First-principles data

The zirconium–calcium complex (Zr_{Al}–Ca_{Al}) in α-Al₂O₃ (R3̄c) (charge +1, spin 1/2, about C1 symmetry, nucleus: Al with 6 O at 1.79 to 2.19 Å, 2.19 Å from the atom with the most spin) was studied in PBEsol on HSE06 geometries (remark: the isotropic part lacks core polarization), where its isotropic component of the aluminum-27 hyperfine interaction equals -13.9 MHz and its ²⁷Al anisotropic hyperfine constant b (A∥ = a + 2b) equals 0.06 MHz.